DFT results

1. Sn2TiSSe5 (#156): BEEF-vdW (remark: doubtful: it includes the strain energy of another functional's geometry) ΔHf -0.57 eV atom⁻¹